Calculated properties

β-Ga2O3, hydrogen–oxygen defect pair (H_i–O_i), μ_tot(q = 0) = 1 μB, μ_tot(q = -1) = 0 μB, q = 0 in a metastable atomic configuration by DD-r2SCAN (remark: one charge is never the lowest (negative U); the carrier changes its orbital on the way; such barriers missed their lab check, and real ones can be far lower) -> classical electron-capture energy barrier from the crossing of the configuration-coordinate curves, initial charge 0 0.05 eV, ΔE_b for e⁻ capture (Marcus), initial charge state 0 0.12 eV
alpha-Al2O3 (#167), germanium–vacancy defect pair (Ge_Al–V_O), μ_tot(q = +3) = 0 μB, μ_tot(q = +2) = 1 μB, q = +3 in a metastable atomic configuration by HISS (remark: one charge is never the lowest (negative U); the pair isn't bound at some charges; such barriers missed their lab check, and real ones can be far lower) -> classical barrier for hole capture at charge state +2 (configuration-coordinate diagram) 0.21 eV, Marcus hole-capture barrier, q = +2 0.17 eV
4H-SiC (P63mc), O on C's site next to Sc on Si's site, on the hexagonal site of C and the quasi-cubic site of Si, net spin 0 μB at charge +1 and 1 μB at charge 0 by DD-r2SCAN (remark: the carrier changes its orbital on the way; such barriers missed their lab check, and real ones can be far lower) -> classical barrier for hole capture at charge state 0 (configuration-coordinate diagram) 1.30 eV
monoclinic HfO2, hafnium–oxygen divacancy (V_Hf–V_O), O sublattice position coordinated by 3 Hf atoms, mean separation 2.08 Å, total spin magnetization 1 μB (charge state +1), 0 μB (charge state 0) by DFT-HSE06 (remark: the carrier changes its orbital on the way; the host also self-traps holes; from an extrapolated curve; such barriers missed their lab check, and real ones can be far lower) -> classical barrier for hole capture at charge state 0 (configuration-coordinate diagram) 0.00 eV
wurtzite GaN (P63mc), Ca on Ga's site next to S on N's site, net spin 1 μB at charge +1 and 0 μB at charge 0 by DD-r2SCAN (remark: the carrier changes its orbital on the way; such barriers missed their lab check, and real ones can be far lower) -> classical electron-capture energy barrier from the crossing of the configuration-coordinate curves, initial charge +1 2.16 eV, Marcus hole-capture barrier, q = 0 0.00 eV